{"formula": "In-Ga-Zn oxide (amorphous, 2:1:1 metal atomic ratio)", "case": "In atom (bonded to 6 O; 3.24 Å from the defect) at interstitial H (charge +1; as a hydroxyl; nearest metals Zn at 2.5 Å, In at 2.5 Å, In at 2.6 Å, Ga at 2.7 Å and In at 3.1 Å)", "xc": "LAK on r2SCAN geometries", "remark": "such values missed their lab check, which had only other elements; a learned potential made the glass; the sign means little, as η is near 1", "nuclear quadrupole interaction constant C_Q(¹¹⁵In) [MHz]": 104}
{"formula": "Co interstitial in hydrogenated amorphous silicon nitride (a-SiN:H, 20 at.% H)", "case": "charge +3, Fermi level at mid-gap, mean over cells' lowest sites", "xc": "r2SCAN+rVV10 on r2SCAN geometries", "remark": "not checked against measurements; the glass is a bond-switching model; charge or spin leaves the guest in some cells; an electronic state is unsure", "solution energy with respect to elemental bulk Co [eV]": 5.66, "solution energy (atomic Co reference) [eV]": 0.77}